Formula, Symmetry, System, Theory, Remark, Result
ZnIr₂Ge, Fm3̄m, -, HSE06 hybrid DFT, doubtful: it includes the strain energy of another functional's geometry, formation energy -0.3 eV per atom
Ni₂B, I4/mcm, -0.5% [001] uniaxial strain, AM05, -, density of states within about 0.2 eV of the Fermi level 0.623 states/eV per atom
Cd₂Hg₂SeTe₃, Cm, -, DFT (PBEsol), -, formation energy -0.3 eV per atom
Pb5ZnSTe5, P3m1, -, HSE06 hybrid DFT, -, computed band gap 1.0 eV